Calculated properties

Task: estimate the r²SCAN result for LuBi3O6 [No. 148].
Answer: volume per atom 16.9 Å³ per atom

Q: What does r2SCAN+rVV10 give for orthorhombic BaMgF4(010) covered by α-V3S(110)?
A: The d_min (film–substrate) is 2.07 Å and the interface dipole Δ is 0.785 eV.

Q: What does r2SCAN+rVV10 with HSE06 band edges give for P42/mnm MgH2(100) on Fd-3m Ge(100)?
A: The ΔEv (film relative to the substrate) is -3.39 eV and the ΔEc (film relative to the substrate) is 0.821 eV.

Task: estimate the r2SCAN+rVV10 result for cubic Si(111) covered by orthorhombic Ca3AsN(110), coincidence cell 3.
Answer: d_min (film–substrate) 2.33 Å

Q: What does r2SCAN+rVV10 with HSE06 band edges give for cubic AgSbF6(100) on a cubic SrS(100) substrate?
A: The ΔEv (film relative to the substrate) is -2.43 eV and the ΔEc (film relative to the substrate) is -2.51 eV.

Q: What does r2SCAN+rVV10 give for Pm-3m ThTe(100) on Cmc21 SrBi2Ta2O9(100)?
A: The d_min (film–substrate) is 2.17 Å and the interface dipole Δ is 1.40 eV.

Task: estimate the r2SCAN+rVV10 result for C2/m Ga2O3(100) on Fd-3m C(111).
Answer: d_min (film–substrate) 1.41 Å

Task: estimate the r2SCAN+rVV10 with HSE06 band edges result for Fddd TiSi2(001) on Pnma Sb2Se3(100) (remark: this method failed a lab check: a barrier's change between two metals on one substrate).
Answer: electron injection barrier 0.595 eV and hole injection barrier 0.746 eV

Task: estimate the r2SCAN+rVV10 result for P-6c2 BaTiSi3O9(0001) on P42/mnm TiO2(110).
Answer: work of interfacial separation 2.31 J/m^2, d_min (film–substrate) 1.65 Å and interface dipole Δ 0.252 eV

Q: What does r2SCAN+rVV10 give for rhombohedral CuRhO2(01-12) covered by cubic Si(100)?
A: The work of interfacial separation is 2.48 J/m^2, the d_min (film–substrate) is 1.71 Å and the interface dipole Δ is 0.0405 eV.

Task: estimate the r2SCAN+rVV10 result for R-3m NaErS2(10-14) on P4/nmm PbClF(001).
Answer: work of interfacial separation 0.757 J/m^2, d_min (film–substrate) 2.65 Å and interface dipole Δ -0.670 eV

Task: estimate the r²SCAN result for phosphorus in aluminum at 400 K.
Answer: free energy of grain boundary segregation -0.613 eV, strongest segregation energy -0.778 eV and solute misfit volume -1.71 Å^3

Task: estimate the r2SCAN+rVV10 result for Fm-3m RbCl(100) on P21/c Ag2SiS3(001).
Answer: work of interfacial separation 0.347 J/m^2, d_min (film–substrate) 2.62 Å and interface dipole Δ -0.795 eV

Task: estimate the r2SCAN+rVV10 with HSE06 band edges result for orthorhombic BaPdS2(010) on a marcasite-type OsSb2(010) substrate.
Answer: ΔEv (film relative to the substrate) -0.125 eV and ΔEc (film relative to the substrate) 0.192 eV

Q: What does r2SCAN+rVV10 with HSE06 band edges give for the Pd(111)/InTaO4(010) interface?
A: The electron injection barrier is 2.39 eV.

Q: What does r2SCAN+rVV10 with HSE06 band edges give for cubic C(100) on an orthorhombic Ca2SiO4(110) substrate, coincidence cell 4?
A: The ΔEv (film relative to the substrate) is -1.06 eV and the ΔEc (film relative to the substrate) is -1.69 eV.

Q: What does r2SCAN with HSE06 band edges give for Al on BP(110) (remark: this method failed a lab check: a barrier's change between two contacts on one III–V crystal; this method failed a lab check: a barrier's change between two nitrides or other such compounds on Si or Ge)?
A: The electron injection barrier is 1.50 eV and the hole injection barrier is 0.445 eV.

Task: estimate the r2SCAN+rVV10 result for rhombohedral Sb2Te2Se(0001) covered by CaCu5-type YCo5(0001).
Answer: d_min (film–substrate) 2.55 Å and interface dipole Δ 0.142 eV

Q: What does r2SCAN+rVV10 give for monolayer MoTe2 on HfSiS?
A: The unrelaxed work of separation W_sep is 0.307 J/m^2, the interlayer distance is 3.51 Å, the WF of the contact is 4.73 eV and the vacuum-level shift ΔE_vac upon sheet adsorption is -0.0175 eV.

Task: estimate the r2SCAN+rVV10 result for cubic ZnS(100) covered by defect chalcopyrite ZnAl2Te4(100).
Answer: work of interfacial separation 0.982 J/m^2, d_min (film–substrate) 2.23 Å and interface dipole Δ -0.645 eV

Q: What does r²SCAN give for V3Si on Cd2SeTe(110)?
A: The interface energy E_int is 0.964 J/m^2.

Q: What does r2SCAN+rVV10 give for Li4Hg3Sb [No. 139] (partner: Mg(0001), face: (1 0 0))?
A: The work of adhesion to Mg(0001) (r2SCAN+rVV10) is 1.08 J/m^2, the r2SCAN+rVV10 wetting ratio with Mg(0001) is 0.761 and the interfacial energy γ with the magnesium (0001) surface calculated using r2SCAN+rVV10 is 0.19 J/m^2.

Q: What does r2SCAN+rVV10 with HSE06 band edges give for hexagonal BaAgP(0001) covered by fcc Rh(111) (remark: this method failed a lab check: a barrier's change between two metals on one substrate)?
A: The electron injection barrier is 0.952 eV and the hole injection barrier is -0.217 eV.

Q: What does r2SCAN+rVV10 give for fcc Ag(111) covered by tetragonal Ta5Si3(110), coincidence cell 2?
A: The work of interfacial separation is 2.83 J/m^2, the d_min (film–substrate) is 2.61 Å and the contact potential difference (CPD) is -0.278 eV.